DFT results

Within HSE06, a random alloy of Sb0.25Bi1.75Se3 (space group Pnma) is found to have an energy of the lowest conduction band near the k-point (0, 0.14, 0) above the valence-band top of 1.58 eV, an energy of the lowest conduction band near the k-point (0.27, 0.29, 0) above the valence-band top of 1.62 eV and an Ec(k) − E_VBM at zone-boundary k = (0.5, 0, 0) of 1.85 eV.

A chemically disordered alloy of IrSbSTe (50% Te) (space group P213) was studied in HSE06, where its energy of the lowest conduction band near the k-point (0.2, 0.2, 0) above the valence-band top equals 1.74 eV, its energy of the lowest conduction band near the k-point (0.2, 0, 0) above the valence-band top equals 1.77 eV and its energy of the lowest conduction band near the k-point (0.48, 0.48, 0.48) above the valence-band top equals 1.85 eV.

A chemically disordered alloy of CuSc0.633Ga0.367O2 (space group R-3m) was studied in HSE06, where its Ec(k) − E_VBM at zone-boundary k = (0.5, 0, 0.5) equals 3.64 eV.

Within HSE06, a chemically disordered alloy of Cu1.5Ag1.5AsS4 (space group Pmn21) is found to have an energy of the lowest conduction band near the k-point (0, 0, 0.34) above the valence-band top of 1.43 eV and an Ec(k) − E_VBM at zone-boundary k = (0, 0, 0.5) of 1.47 eV.